First-principles data

We ran HSEsol on the (010) surface of Sc2MnRh3 (space group Cmmm) (slab thickness = 13.1 Å) and found that its E_vac − E_F is 3.9 eV.
When a neutral W-on-Nb antisite in ZrNbW2N4 (space group P-6m2) (32-atom cell) is calculated with r²SCAN+SOC, the N(E) within ~0.4 eV of E_F is 0.308 states/eV per atom.
We ran LDA on the point defect v_Ga× (next to 2 N) in Ga4NPAs2 (space group Amm2) (calculated in a cell of 32 atoms) and found that its calculated ε(lowest unoccupied) − ε(highest occupied) is 0.000 eV.
When the point defect H_i× in Sc6InN7 (space group R-3) (supercell size: 28 atoms, reference: pure elements) is calculated with WC (remark: doubtful: it includes the strain energy of another functional's geometry), the E_f is 1.0 eV.
When Ge4P7N (space group R3) is calculated with WC (remark: doubtful: it includes the strain energy of another functional's geometry), the formation energy per atom is 0.1 eV/atom.
When TiMnFePt (space group F-43m) is calculated with PBEsol, the N(E) within ~0.4 eV of E_F is 0.624 states/eV per atom, the spin polarization P close to the Fermi level is 26.21 % and the largest local magnetic moment (spin contribution) is 3.305 μB.
We ran PET-OMAD-S (machine-learned potential) on Y2Nb3C4 (space group C2/m) and found that its atomic volume is 14 Å³/atom.
When a slab cut parallel to the (100) plane of Cu8Al (roughly 8 Å in thickness, a {110} face of the cubic parent, outermost copper substituted with silver) is calculated with HSEsol (remark: doubtful), the N(E) within ~0.2 eV of E_F is 0.250 states/eV per atom.
We ran r²SCAN+rVV10 on the point defect Au_Ta (site 1 of 2) in SrTa4O11 (space group P6322) (1 out of 8) and found that its substitutional energy is 12.4 eV.
We ran PBEsol on the point defect v_Sc× (8-fold site) in Sc4Pt2PdAg (space group R-3m) (supercell size: 32 atoms, reference: pure elements) and found that its E_f is 2.1 eV.
We ran LDA on Mg5Zr4 (space group I4/mmm) and found that its calculated energy band gap is 0.0 eV.
When Hf2ZrS4Te2 (space group P-3m1) is calculated with rVV10, the N(E) within ~0.4 eV of E_F is 0.267 states/eV per atom.
When the point defect v_S× in Zn5S2SeTe2 (space group I-4m2) (supercell size: 30 atoms, reference: pure elements) is calculated with vdW-DF2 (remark: doubtful: it includes the strain energy of another functional's geometry), the E_f is 2.8 eV.
We ran r2SCAN on Mg15Sb (space group P-6m2) and found that its N(E) within ~0.4 eV of E_F is 0.373 states/eV per atom.
When the (010) surface of ZnBi2F8 (space group C2/m) (slab thickness = 7.3 Å) is calculated with r²SCAN+D3(BJ), the ionisation energy is 7.8 eV.
When the (100) surface of Hg3ZnSe4 (space group I-42m) (slab thickness = 15.0 Å) is calculated with LDA, the electron affinity χ is 5.6 eV.